1. bare W(110) versus amorphous Si3N4 with 4.3 NH2 and 4.3 NH per nm², initial uptake of Hf(NO3)4 after the inhibitor (dimethylamino)trimethylsilane (100 Pa; a layer with a one-molecule gap in each cell wherever it stays), precursor at 10 Pa: transition-state theory on rev-vdW-DF2//r2SCAN+rVV10 (no better than guessing on published processes) (remark: this method missed its lab check on sticking probabilities; first steps on ideal surfaces, not a film's selectivity; one patch of a glass that a learned potential made; the slab has a lower form; this approach missed its lab check on selectivity; uptake on Si3N4 may be too high; uptake on W(110) may be too high) log10 of the uptake rate on W(110) over that on Si3N4 (250 °C) 2.7, log10 of the uptake rate on W(110) over that on Si3N4 (350 °C) 3.4